According to r²SCAN, the (001) facet of Ga2BiP (I-42d) has a surface energy of 0.73 J/m2.

At the r²SCAN level, C14 Laves phase TiFe2 (P63/mmc) shows a net moment of 1.14 μB/atom.

According to r²SCAN, MgHf2O5 (Cmcm) has a shear modulus of 69 GPa and a Young's modulus of 181 GPa.

At the r2SCAN+rVV10 level, C14 MoBe2 shows a spin polarisation of the current, negative for the minority spin of 0.00 %, a root-mean-square Fermi velocity of 4.08 10⁵ m/s, a lowest plasma frequency of any direction of 3.34 eV, a resistivity times mean free path of 15.5 10⁻¹⁶ Ω m², a resistivity times mean free path, along the best axis of 11.3 10⁻¹⁶ Ω m² and a resistivity times mean free path, along the worst axis of 18.9 10⁻¹⁶ Ω m².

At the the study of a defect (r2SCAN, against HSE06's band edges, with one trapped carrier's self-interaction removed) level, Li on Mg's site in Mg2GeSe4 (Pnma) shows a defect's formation energy in mid-gap, under the growth that favours it of 0.29 eV.

At the r2SCAN+rVV10 level, BaRhPb (C2/m) shows a shear modulus of 21 GPa and a Young's modulus of 53 GPa.

According to r2SCAN+rVV10, Zn2In2S5 (R3m) has a density of 4.41 g/cm³, an energy above competing phases of 86 meV/atom and a cohesive energy of 3.45 eV/atom.

According to r²SCAN, Mg4Zr3 (I4/mmm) has a width of the hyperbolic range of photon energy of 0.00 eV, a chroma C* of 3, a lightness L* of 81, a redness a* of 2, a yellowness b* of 2 and a least plasma energy over polarisations of 2.00 eV.

At the r²SCAN level, the (103) facet of MnFeGa (Pnma) shows a work function of 4.36 eV.

According to r2SCAN, from the Fermi surface, Li2PdGa (F-43m) has a mean plasma frequency of 7.60 eV.

At the r2SCAN with independent particles and HSE06's gap level, chalcopyrite ZnGeP2 shows a spread of the onset of absorption between polarisations of 0.09 eV and an electronic permittivity by independent particles of 9.91. Measurements on it find an electronic permittivity of 10.07 (chalcopyrite).

According to Boltzmann equation in r2SCAN+rVV10, Ba3ZnO4 (Pnma) (temperature: 300) has a mean lattice thermal conductivity at 300 K by the Boltzmann equation in r2SCAN of 0.88 W/(m K), a lattice thermal conductivity in r2SCAN with dispersion forces at 300 K in the worst direction of 0.80 W/(m K), a ratio of the best direction's lattice thermal conductivity to the worst's at 300 K by the Boltzmann equation in r2SCAN of 1.28, a mean width of the phonons, as a share of their frequency, at 300 K by the Boltzmann equation in r2SCAN of 7.40 % and a share of the lattice thermal conductivity that is tunnelling between modes at 300 K by the Boltzmann equation in r2SCAN of 53.00 %.